Calculated properties

r²SCANh+SOC run on scandium gallium aluminum nitride (Sc3Ga2Al2N7) [No. 160], on the lattice of Sc3In2Al2N7 finished: calculated minimum direct energy gap = 2.404 eV